First-principles data

| compound | system | functional | remark | C_Q(¹⁷O) [MHz] | electric field gradient asymmetry parameter |
|---|---|---|---|---|---|
| a-InGaZnO4 (low density, 5.24 g/cc) | O atom (bonded to 1 In and 2 Zn at 1.94 to 2.06 Å), non-defective cell, melt-quench realization 4 | r2SCAN | such values missed their lab check; a learned potential made the glass | 5.27 | 0.62 |